Calculated properties

At the r²SCAN+U level, K3Ra2UO6 in C2/m shows a spontaneous magnetization of 0.048 T.
According to r²SCAN, FePd4Cu in Cmmm has a spontaneous magnetization of 0.62 T and an electron spin polarisation at εF of -49 %.